compound	case	functional	remark	net Ru growth per cycle (100 °C) [atoms/nm²]	net Ru growth per cycle (200 °C) [atoms/nm²]
three-reactant thermal ALD of ruthenium on the Ru(0001) facet, with a Ru(CO)₅ dose, then an O₂ dose, then a H₂ dose	doses: 10 Pa for 2 s then 100 Pa for 10 s then 100 Pa for 10 s, with 5 s purges	a mean-field microkinetic model on r2SCAN+rVV10//rev-vdW-DF2 (worse than guessing on published processes)	this model missed its lab check; the model has no sink for the precursor's carbon, so any that stays limits growth; unlimited, CVD-like growth from an endless supply of gas	3.5	210